Calculated properties

CuK₂Br₄ (P4/mmm) | r2SCAN+rVV10 shifted to the HSE06 gap | ordinary refractive index at 589 nm 2.55 | refractive index nc at 589 nm 1.65
In₂Au₈Cu (Immm) | DFT-r2SCAN | reflectivity (450 nm) 60 % | reflectivity (550 nm) 65 % | reflectivity (633 nm) 76 % | reflectivity (650 nm) 78 %
LaInO3 (R-3c) | DFT-r2SCAN | energy above hull (E_hull) 40 meV/atom | cohesive energy 5.73 eV per atom | theoretical density 7.12 g/cm³
CuIr₅Zr₆ (Immm) | DFT-r2SCAN | Fermi-level DOS projected onto Zr 4d orbitals (per eV per Zr atom) 0.83 | Fermi-level DOS projected onto Ir 5d orbitals (per eV per Ir atom) 0.69 | Fermi-level DOS projected onto Cu 3d orbitals (per eV per Cu atom) 0.081